| compound | space group | method | magnetic moment [μB/atom] |
|---|---|---|---|
| CrAgSiO<sub>4</sub> | Pnma | PBE+U | 0.4 |